Compound, Space group, Case, Theory, Remark, Hole effective mass (harmonic mean over directions) [m₀]
ordered In0.375Ga0.625Se, -, two-dimensional (2D) nanosheet, PBE, doubtful, 4.338
Cs3BrI2, "P4/mmm, #123", "(001)-plane biaxial strain: +1.5%, cell clamped out of plane", LAK, -, 1.166
VTaO4, Cmc21, -, r2SCAN, not the ground state; doubtful, 6.068
LuTaO4, "P-4m2, #115", -, LDA, doubtful, 1.263